First-principles data

reaction Sc(MeCp)3(g) + SiH3CH3(g) → ScSi(s) + 3 cyclo[C(CH2)CHCHCHCH](g) + 5/2 H2(g) + CH4(g)
functional: CCSD(T) with measured sublimation enthalpies and rev-vdW-DF2's formation energy of the solid
reaction enthalpy ΔH at T = 298 K: 5.06 eV

H-covered InN(000-1), reaction GaCH3(g) + H* → GaH(CH3)* (insertion in a surface bond) at a surface N atom, H on three top atoms in four, 1.30 nm² cell
functional: r²SCAN+rVV10
d(Ga–N) at the TS (bond formed): 3.16 Å
d(Ga–H) at the TS (bond formed): 1.76 Å
d(N–H) at the TS (bond cleaved): 1.57 Å
lower bound on the imaginary vibrational wavenumber of the transition state: 1120 cm-1

amorphous indium-gallium oxide (2:1 In:Ga), O atom (bonded to 3 In and 1 Ga at 1.86 to 2.32 Å), pristine, quenched model 7
functional: LAK on r²SCAN geometries
remark: such values missed their lab check; a learned potential made the glass
electric quadrupole coupling constant C_Q of the O-17 nucleus: 2.98 MHz

bare CoSi2(111), ending in a Si-Co-Si trilayer, surface Si atom (bonded to 3 Co and 3 Si, and to W of the adsorbate; level with the adsorbate-free surface's top heavy atom) beside reacted WCl6 (split into Cl5W (on Co and Si) and Cl (on Si)), coverage 0.91 per nm²
functional: RPBE ΔSCF on r²SCAN+rVV10 geometries
remark: its lab check passed, but had no case like this; other products may be lower
binding energy of the Si 2p3/2 photoemission line (zero at the Fermi level, calibrated using one measured line): 98.84 eV
Si 2p3/2 binding energy shift relative to the substrate peak: -0.66 eV

bilayer of PtSSe (Se-Pt-S from the bottom) on GaS with its upper layer shifted 5/12 of the cell's long diagonal from AbbA AbC stacking, bottom-up site labels, anion sites upper case, layers lattice-matched by strain, AbbA BcA located at 1/3
functional: r²SCAN+rVV10
remark: not checked against measurements
total-energy difference E_tot − E_tot(AbbA BcA): 7.17 meV per unit cell
distance from the top atomic plane of the lower layer to the bottom atomic plane of the upper layer: 3.281 Å
out-of-plane potential difference (top minus bottom, in vacuum): -846.0 mV

reaction Ni(dmap)2* → Ni(CH3N(CH3)CH2C(CH3)O)(dmap)* + H* on Al/Ni-terminated NiAl(110) precovered with 11.0 H per nm², 1.64 nm² cell, dmap: 1-dimethylamino-2-propoxide
functional: optB88-vdW//rev-vdW-DF2
remark: the same calculation in rev-vdW-DF2 missed its lab check on clean surfaces' barriers; the saddle has no imaginary mode on a rigid slab; any barrier to entering the layer is left out
E_TS relative to the gas-phase reactant: -0.66 eV

reaction Ni(EtCp)2* → Ni(cyclo[C(CHCH3)CHCHCHCH])(EtCp)* + H* on Al-terminated Ni2Al3(10-11)
functional: rev-vdW-DF2
remark: this method missed its lab check
activation energy (E_a) relative to the adsorbed reactant state: 1.06 eV
E_TS relative to the gas-phase reactant: -1.04 eV

decomposition SiH2OCH(CH3)2* → CH3CH(CH3)O* + SiH2* on Si/Ti-terminated C54-structured TiSi2(131) (axes a < b < c)
functional: rev-vdW-DF2
remark: this method missed its lab check
activation energy (E_a) relative to the adsorbed reactant state: 0.21 eV

BAs (space group F-43m) doped with Mg to 2.3×10²¹ cm⁻³ (6.25% substitution of B), periodically doped with neutral impurities, r2SCAN cell parameters from before doping, excluding SOC
functional: LAK on r²SCAN geometries
remark: the same calculation in HSE06 missed its lab check; the mass is rough, as the band is strongly mixed
optical (conductivity) effective mass of holes: 0.447 mₑ
bare plasma frequency ω_p: 2.65 eV

orthorhombic lead zirconate, Pt in an interstitial position
functional: DD-RSH-CAM
remark: this charge state isn't settled
minimum Pt–Pb interatomic distance in charge state -4: 2.56 Å

zinc blende AlN with B on 8.33% of the cation sites and Gd on 8.33% of the cation sites, stress-free, one quasi-random Al40B4Gd4N48 cell
functional: r2SCAN
remark: not checked against measurements
a-axis lattice parameter: 4.396 Å

amorphous In-Ga-Zn oxide (In:Ga:Zn = 1:4:1), 15 O atoms (those within 4 Å of the defect) at an O vacancy holding one H (charge -1; as H on metal; the missing O was bonded to 1 In, 1 Ga and 1 Zn; nearest metals Ga at 1.5 Å, In at 1.8 Å, Zn at 2.3 Å, In at 3.4 Å and Ga at 3.6 Å)
functional: r2SCAN
remark: not checked against measurements; a learned potential made the glass; metals trap two of the electrons, and in HSE06 such forms are almost never as stable as charge +1; without the cell's charged background, about 0.2 eV higher per unit of positive charge
average O 1s XPS binding-energy shift (initial-state approximation, referenced to the same atoms without the defect): -0.13 eV

W(CO)6 adsorbed on a freestanding MoS2 monolayer with one S vacancy per 16 top-layer S sites, adsorbed without dissociation, 0.72/nm²
functional: r²SCAN+rVV10
remark: at best metastable, as a reacted form is lower in r2SCAN+rVV10
Bader net charge on the adsorbed molecule or its fragments: -0.03 e
ΔE_vac on adsorption: -0.04 eV

amorphous In2O3, O atom (neighbours In at 2.09 Å (which has 5 O), In at 2.18 Å (6 O), In at 2.22 Å (6 O), In at 2.27 Å (6 O)), quenched, defect-free, sample ID 7, 1 eV broadening applied, energy calibrant: measured ZnO peak
functional: r²SCAN with half a core hole
remark: such values missed their lab check; a learned potential made the glass
rising-edge energy at 0.25 Mb in the O K-edge absorption spectrum: 531.73 eV
centre of gravity of the oxygen K-edge X-ray absorption spectrum over 528–548 eV: 538.09 eV
location of the 1st of 2 maxima in the O K-edge absorption cross-section: 533.7 eV
O K-edge photoabsorption peak location (no. 2 of 2): 538.5 eV

CuAl2 (I4/mcm), K on Al's site, rich limits set by the pure elements or spontaneous vacancies, ignoring other compounds
functional: r2SCAN
remark: not checked against measurements
defect formation energy of dissolved K, Cu-rich chemical potentials, bulk K reference: 2.45 eV
defect formation energy of dissolved K, Al-rich chemical potentials, bulk K reference: 2.69 eV

hafnium oxide (HfO2) (P4_2/nmc), Ag replacing Hf
functional: DD-RSH-CAM
PL FWHM (300 K, electron capture, initial charge -2): 0.78 eV

splitting of SiF3CH3* into CH3* + SiF3* on the mixed silicon/titanium-terminated Ti5Si3(0001) surface
functional: rev-vdW-DF2
remark: the program warned about an electronic state
C-Si separation at the saddle point for the dissociating bond: 2.85 Å
ν_imag of the transition state (magnitude, slab frozen): 76 cm-1
net atomic Bader charges summed over the adsorbate in the transition state: -1.26 e
ΔE_ZPE‡ for the forward reaction: -0.05 eV

aluminum nitride (AlN), defect pair of Si replacing Al and a vacancy on the Al sublattice, charge -1, spin 1/2, about C1 symmetry, nucleus: Al with 4 N at 1.87 to 1.90 Å, 1.87 Å from the atom with the most spin, the higher in isotropic coupling's size of 2 such
functional: HSE06
remark: the isotropic part lacks core polarization
smallest-magnitude principal component of A(²⁷Al): -27.0 MHz
intermediate-magnitude principal component of A(²⁷Al): -30.0 MHz
²⁷Al principal hyperfine constant A_ii (largest in magnitude): -30.5 MHz

CpZr(NMe₂)₃ on bare Pd(111), adsorbed without dissociation, 0.95/nm²
functional: rev-vdW-DF2
remark: the same calculation in r2SCAN+rVV10 missed its lab check
electronic adsorption energy ΔE_ads, exothermic negative: -2.66 eV

single Sn adatom at a square-microfacet (A-type) step on the Hf(0001) surface
functional: r²SCAN+rVV10
remark: the slab's magnetism may be an artefact
energy at the lower step edge relative to the terrace: -0.714 eV

antiparallel bilayer of boron phosphide sliding from Ab Ba to Ab Cb stacking, stacking listed bottom to top, anions in uppercase
functional: r²SCAN+rVV10
remark: not checked against measurements
interlayer binding energy (in Ab Cb stacking): 17.13 meV/Å²

rock salt lead selenide (Fm-3m), Mo in an interstitial position
functional: DD-RSH-CAM
remark: a lower state may be missing; spin-orbit coupling matters here, and is left out; less sure for a partly filled d or f shell; a charge may not be stable; this method missed its lab check
(3+/4+) defect level above the top of the valence band: 0.05 eV
(3+/4+) defect level below the bottom of the conduction band: 0.49 eV

NbC (Fm-3m), Cd on C's site
functional: r2SCAN
q_Bader(Cd): -0.44 e
local magnetic moment on Cd: 0 μ_B
defect relaxation volume: 15.8 Å^3
nearest Cd–Nb separation: 2.53 Å
nearest Cd–C separation: 3.18 Å

the reaction SiH4* + F* → SiH3* + HF* on Si-terminated TaSi2(10-12) precovered with 15.7 F per nm², 1.53 nm² cell
functional: rev-vdW-DF2
remark: this method missed its lab check on clean surfaces' barriers; the surface itself rearranges; the layer rearranges into a lower form than its reference; an adsorbed state may be short-lived; it may split as it lands; the layer rearranges into a higher form than its reference, and a lower one may exist; the layer has a lower arrangement that the search missed; the search may have missed a lower arrangement of the layer; may include a further rebuilding of the surface; a lower path, on which other bonds change too, may exist
activation energy relative to the separately adsorbed reactants: 2.99 eV